Relaxed structures from a DFT study of Si3H8 adsorbed on Si-terminated tetragonal WSi2(112) precovered with 14.5 F per nm²

They can include metastable forms and reference structures, such as a clean host or a free molecule. Learned potentials proposed many of the starting structures, and made any amorphous part.

A slab (F18H8Si63W24), relaxed in rev-vdW-DF2 with the first 48 atoms held:
113
Lattice="12.8777 0 0 -3.2607 9.6582 0 0 0 27.5" pbc="T T F"
Si 3.079 3.092 6
Si 9.518 3.092 6
Si -0.154 6.311 6
Si 6.285 6.311 6
Si 3.051 9.531 6
Si 9.49 9.531 6
Si 5.51 2.3 6.67
Si 11.949 2.3 6.67
Si 2.276 5.519 6.67
Si 8.715 5.519 6.67
Si -0.957 8.739 6.67
Si 5.482 8.739 6.67
W 1.479 1.485 7.322
W 7.918 1.485 7.322
W 4.685 4.705 7.322
W 11.124 4.705 7.322
W 1.451 7.924 7.322
W 7.89 7.924 7.322
Si 3.887 0.671 7.973
Si 10.326 0.671 7.973
Si 0.654 3.89 7.973
Si 7.093 3.89 7.973
Si 3.86 7.109 7.973
Si 10.299 7.109 7.973
Si 3.085 3.098 8.643
Si 9.524 3.098 8.643
Si -0.148 6.317 8.643
Si 6.29 6.317 8.643
Si 3.057 9.537 8.643
Si 9.496 9.537 8.643
W 5.493 2.283 9.294
W 11.932 2.283 9.294
W 2.26 5.503 9.294
W 8.699 5.503 9.294
W -0.973 8.722 9.294
W 5.465 8.722 9.294
Si 1.462 1.468 9.946
Si 7.901 1.468 9.946
Si 4.668 4.688 9.946
Si 11.107 4.688 9.946
Si 1.435 7.907 9.946
Si 7.874 7.907 9.946
Si 3.893 0.676 10.616
Si 10.332 0.676 10.616
Si 0.66 3.896 10.616
Si 7.099 3.896 10.616
Si 3.866 7.115 10.616
Si 10.304 7.115 10.616
W 9.5 3.073 11.222
W -0.186 6.286 11.212
W 6.282 6.302 11.239
W 3.034 9.53 11.248
W 9.477 9.512 11.232
W 3.077 3.098 11.294
Si 5.499 2.28 12.027
Si 11.933 2.256 12.006
Si 2.256 5.538 11.964
Si 8.701 5.498 12.014
Si -1.011 8.714 12.044
Si 5.449 8.706 11.994
Si 1.437 1.437 12.502
Si 4.716 4.701 12.515
Si 7.862 7.921 12.517
Si 7.896 1.511 12.666
Si 11.082 4.693 12.721
Si 1.4 7.9 12.748
W 3.862 7.125 13.126
W 3.938 0.714 13.231
W 10.336 0.697 13.187
W 0.705 3.945 13.184
W 7.149 3.942 13.227
W 10.303 7.182 13.279
Si -0.161 6.304 13.729
Si 2.834 2.811 13.831
Si 9.539 3.116 13.777
Si 3.122 9.466 13.802
Si 6.012 6.144 13.87
Si 8.771 8.895 14.474
Si 8.618 0.133 14.976
Si 11.537 1.778 15.037
F -0.355 3.142 15.03
Si 2.003 5.058 15.012
F 3.499 4.14 15.14
F 2.868 6.483 15.09
F -0.396 9.416 15.127
F 9.412 6.021 15.153
F 0.08 0.764 15.298
F 6.037 2.819 15.264
Si 5.005 1.532 15.449
Si 8.167 4.913 15.406
Si -1.319 8.046 15.41
F 8.224 8.398 15.904
F 5.397 8.498 15.935
F 8.313 1.3 16.045
F -0.214 7.123 16.175
F 5.765 0.47 16.395
F 7.174 5.76 16.353
F 11.026 1.859 16.541
F 3.934 2.061 16.523
F 8.855 3.954 16.489
F 1.511 4.934 16.514
F -2.148 8.487 16.7
H 1.139 2.227 17.334
H -1.318 4.606 17.268
Si 0.613 2.474 18.716
Si -0.962 4.233 18.671
H 8.241 9.634 18.681
H -0.406 5.446 19.342
H 10.661 3.832 19.374
Si 12.592 0.479 19.566
H 1.784 2.887 19.552
H -2.489 9.089 19.682
H 12.027 0.743 20.923

A slab (F18H8Si63W24), relaxed in rev-vdW-DF2 with the first 48 atoms held:
113
Lattice="12.8777 0 0 -3.2607 9.6582 0 0 0 27.5" pbc="T T F"
Si 3.079 3.092 6
Si 9.518 3.092 6
Si -0.154 6.311 6
Si 6.285 6.311 6
Si 3.051 9.531 6
Si 9.49 9.531 6
Si 5.51 2.3 6.67
Si 11.949 2.3 6.67
Si 2.276 5.519 6.67
Si 8.715 5.519 6.67
Si -0.957 8.739 6.67
Si 5.482 8.739 6.67
W 1.479 1.485 7.322
W 7.918 1.485 7.322
W 4.685 4.705 7.322
W 11.124 4.705 7.322
W 1.451 7.924 7.322
W 7.89 7.924 7.322
Si 3.887 0.671 7.973
Si 10.326 0.671 7.973
Si 0.654 3.89 7.973
Si 7.093 3.89 7.973
Si 3.86 7.109 7.973
Si 10.299 7.109 7.973
Si 3.085 3.098 8.643
Si 9.524 3.098 8.643
Si -0.148 6.317 8.643
Si 6.29 6.317 8.643
Si 3.057 9.537 8.643
Si 9.496 9.537 8.643
W 5.493 2.283 9.294
W 11.932 2.283 9.294
W 2.26 5.503 9.294
W 8.699 5.503 9.294
W -0.973 8.722 9.294
W 5.465 8.722 9.294
Si 1.462 1.468 9.946
Si 7.901 1.468 9.946
Si 4.668 4.688 9.946
Si 11.107 4.688 9.946
Si 1.435 7.907 9.946
Si 7.874 7.907 9.946
Si 3.893 0.676 10.616
Si 10.332 0.676 10.616
Si 0.66 3.896 10.616
Si 7.099 3.896 10.616
Si 3.866 7.115 10.616
Si 10.304 7.115 10.616
W 3.063 3.077 11.197
W 9.505 3.061 11.221
W 6.269 6.296 11.249
W 3.043 9.536 11.233
W 9.481 9.513 11.245
W -0.176 6.319 11.29
Si 11.977 2.23 12.03
Si 5.5 2.292 11.986
Si 2.27 5.511 11.963
Si 8.664 5.482 11.988
Si 5.442 8.703 12.001
Si -1.027 8.757 12.056
Si 1.516 1.522 12.544
Si 7.836 7.909 12.518
Si 1.465 7.984 12.544
Si 7.89 1.505 12.655
Si 4.62 4.62 12.734
Si 11.009 4.59 12.655
W 3.833 7.127 13.123
W 3.962 0.724 13.2
W 10.345 0.692 13.201
W 7.135 3.925 13.227
W 0.742 3.951 13.225
W 10.276 7.172 13.249
Si 3.093 3.014 13.756
Si 9.501 3.073 13.797
Si -0.414 6.051 13.778
Si 3.1 9.454 13.801
Si 6.026 6.185 13.859
Si 8.745 8.87 14.473
Si 8.608 0.133 14.962
F 2.722 6.478 14.996
F 2.638 0.041 15.073
Si 11.55 1.747 15.082
F -0.323 3.095 15.058
F 9.389 6.04 15.094
Si -1.285 8.182 15.109
F 6.042 2.836 15.272
Si 1.98 4.994 15.285
F 0.245 7.447 15.259
F 0.066 0.728 15.397
Si 5 1.552 15.424
Si 8.159 4.923 15.39
F 8.29 8.351 15.928
F 5.424 8.511 15.936
F 8.303 1.307 16.025
F 3.217 4.384 16.113
F 5.792 0.483 16.349
F 7.182 5.748 16.366
F 3.919 2.009 16.51
F 8.908 3.984 16.454
F 0.947 5.245 16.481
F 11.013 1.876 16.57
F -1.803 8.058 16.602
H 3.374 7.353 17.356
H 0.44 9.201 18.231
H 7.204 1.138 18.819
Si 3.179 7.695 18.799
H 0.074 6.903 18.904
H 5.911 9.37 18.896
Si 0.901 8.122 19.157
Si 4.511 9.538 19.387
H 3.594 6.501 19.601
H 0.665 8.579 20.559
H 7.792 -0.001 20.875

A slab (F18H8Si63W24), relaxed in rev-vdW-DF2 with the first 48 atoms held:
113
Lattice="12.8777 0 0 -3.2607 9.6582 0 0 0 27.5" pbc="T T F"
Si 3.079 3.092 6
Si 9.518 3.092 6
Si -0.154 6.311 6
Si 6.285 6.311 6
Si 3.051 9.531 6
Si 9.49 9.531 6
Si 5.51 2.3 6.67
Si 11.949 2.3 6.67
Si 2.276 5.519 6.67
Si 8.715 5.519 6.67
Si -0.957 8.739 6.67
Si 5.482 8.739 6.67
W 1.479 1.485 7.322
W 7.918 1.485 7.322
W 4.685 4.705 7.322
W 11.124 4.705 7.322
W 1.451 7.924 7.322
W 7.89 7.924 7.322
Si 3.887 0.671 7.973
Si 10.326 0.671 7.973
Si 0.654 3.89 7.973
Si 7.093 3.89 7.973
Si 3.86 7.109 7.973
Si 10.299 7.109 7.973
Si 3.085 3.098 8.643
Si 9.524 3.098 8.643
Si -0.148 6.317 8.643
Si 6.29 6.317 8.643
Si 3.057 9.537 8.643
Si 9.496 9.537 8.643
W 5.493 2.283 9.294
W 11.932 2.283 9.294
W 2.26 5.503 9.294
W 8.699 5.503 9.294
W -0.973 8.722 9.294
W 5.465 8.722 9.294
Si 1.462 1.468 9.946
Si 7.901 1.468 9.946
Si 4.668 4.688 9.946
Si 11.107 4.688 9.946
Si 1.435 7.907 9.946
Si 7.874 7.907 9.946
Si 3.893 0.676 10.616
Si 10.332 0.676 10.616
Si 0.66 3.896 10.616
Si 7.099 3.896 10.616
Si 3.866 7.115 10.616
Si 10.304 7.115 10.616
W 9.5 3.073 11.222
W -0.186 6.286 11.212
W 6.282 6.303 11.239
W 3.034 9.53 11.249
W 9.477 9.512 11.232
W 3.077 3.098 11.292
Si 5.5 2.28 12.026
Si 11.933 2.255 12.006
Si 2.256 5.538 11.963
Si 8.7 5.497 12.013
Si -1.01 8.714 12.042
Si 5.45 8.706 11.995
Si 1.436 1.437 12.501
Si 4.716 4.702 12.514
Si 7.862 7.921 12.518
Si 7.897 1.511 12.668
Si 11.081 4.692 12.721
Si 1.399 7.9 12.749
W 3.861 7.125 13.126
W 3.937 0.715 13.229
W 10.338 0.697 13.191
W 0.705 3.944 13.183
W 7.149 3.942 13.227
W 10.303 7.182 13.28
Si -0.162 6.3 13.727
Si 2.836 2.812 13.825
Si 9.539 3.114 13.779
Si 3.121 9.466 13.803
Si 6.011 6.145 13.87
Si 8.771 8.892 14.477
Si 8.617 0.135 14.978
Si 11.543 1.775 15.048
F -0.353 3.143 15.034
Si 2.008 5.054 15.007
F 3.507 4.144 15.133
F 2.863 6.482 15.096
F -0.419 9.441 15.121
F 9.41 6.02 15.152
F 0.083 0.768 15.316
F 6.03 2.818 15.269
Si 8.165 4.913 15.406
Si -1.312 8.052 15.401
Si 4.997 1.532 15.451
F 8.224 8.397 15.908
F 5.394 8.498 15.935
F 8.308 1.299 16.047
F -0.166 7.162 16.151
F 5.754 0.471 16.4
F 7.173 5.761 16.351
F 11.025 1.864 16.548
F 3.918 2.06 16.518
F 8.848 3.952 16.489
F 1.508 4.904 16.503
F -2.146 8.454 16.699
H -1.376 4.763 17.199
H 1.044 2.339 17.617
Si -1.032 4.558 18.643
H 1.386 6.642 18.83
Si 0.309 2.634 18.886
H 12.368 1.438 19.241
H -0.759 7.693 19.265
H 10.558 4.366 19.382
Si 0.055 6.46 19.484
H 1.325 2.854 19.96
H 0.272 6.284 20.952

A slab (F18H8Si63W24), relaxed in rev-vdW-DF2 with the first 48 atoms held:
113
Lattice="12.8777 0 0 -3.2607 9.6582 0 0 0 27.5" pbc="T T F"
Si 3.079 3.092 6
Si 9.518 3.092 6
Si -0.154 6.311 6
Si 6.285 6.311 6
Si 3.051 9.531 6
Si 9.49 9.531 6
Si 5.51 2.3 6.67
Si 11.949 2.3 6.67
Si 2.276 5.519 6.67
Si 8.715 5.519 6.67
Si -0.957 8.739 6.67
Si 5.482 8.739 6.67
W 1.479 1.485 7.322
W 7.918 1.485 7.322
W 4.685 4.705 7.322
W 11.124 4.705 7.322
W 1.451 7.924 7.322
W 7.89 7.924 7.322
Si 3.887 0.671 7.973
Si 10.326 0.671 7.973
Si 0.654 3.89 7.973
Si 7.093 3.89 7.973
Si 3.86 7.109 7.973
Si 10.299 7.109 7.973
Si 3.085 3.098 8.643
Si 9.524 3.098 8.643
Si -0.148 6.317 8.643
Si 6.29 6.317 8.643
Si 3.057 9.537 8.643
Si 9.496 9.537 8.643
W 5.493 2.283 9.294
W 11.932 2.283 9.294
W 2.26 5.503 9.294
W 8.699 5.503 9.294
W -0.973 8.722 9.294
W 5.465 8.722 9.294
Si 1.462 1.468 9.946
Si 7.901 1.468 9.946
Si 4.668 4.688 9.946
Si 11.107 4.688 9.946
Si 1.435 7.907 9.946
Si 7.874 7.907 9.946
Si 3.893 0.676 10.616
Si 10.332 0.676 10.616
Si 0.66 3.896 10.616
Si 7.099 3.896 10.616
Si 3.866 7.115 10.616
Si 10.304 7.115 10.616
W 3.063 3.077 11.198
W 9.506 3.06 11.222
W 6.268 6.296 11.248
W 3.042 9.536 11.233
W 9.481 9.514 11.247
W -0.176 6.318 11.295
Si 11.974 2.233 12.03
Si 5.502 2.29 11.985
Si 2.271 5.516 11.963
Si 8.666 5.479 11.986
Si 5.442 8.706 11.999
Si -1.028 8.751 12.056
Si 1.513 1.517 12.543
Si 7.833 7.908 12.517
Si 1.466 7.984 12.542
Si 7.892 1.506 12.659
Si 4.623 4.624 12.72
Si 11.013 4.592 12.659
W 3.835 7.132 13.121
W 3.965 0.719 13.199
W 10.345 0.692 13.204
W 7.131 3.924 13.221
W 0.748 3.957 13.226
W 10.27 7.167 13.251
Si 3.09 2.998 13.744
Si 9.499 3.077 13.802
Si -0.41 6.054 13.796
Si 3.104 9.461 13.801
Si 6.026 6.186 13.854
Si 8.738 8.868 14.472
Si 8.607 0.13 14.973
F 2.728 6.521 15.008
F 2.682 0.002 15.068
Si 11.564 1.752 15.077
F -0.311 3.103 15.059
F 9.376 6.028 15.099
Si -1.309 8.175 15.106
F 0.209 7.362 15.24
F 6.025 2.857 15.267
Si 2.057 4.996 15.252
F 0.082 0.738 15.389
Si 4.997 1.563 15.424
Si 8.131 4.928 15.385
F 8.302 8.36 15.937
F 5.395 8.504 15.944
F 8.315 1.307 16.034
F 3.354 4.426 16.024
F 5.804 0.527 16.367
F 7.163 5.777 16.351
F 3.89 2.005 16.493
F 8.827 3.962 16.457
F 1.063 5.18 16.492
F 11.024 1.879 16.565
F -1.78 8.097 16.62
H -1.606 5.283 17.071
H 1.432 7.992 17.518
Si -1.421 4.93 18.515
H -0.516 3.746 18.587
H 2.553 6.34 18.883
Si 1.57 7.464 18.908
H 10.124 4.56 19.076
Si -0.513 6.737 19.705
H -1.475 7.883 19.675
H 2.108 8.558 19.769
H -0.354 6.313 21.133
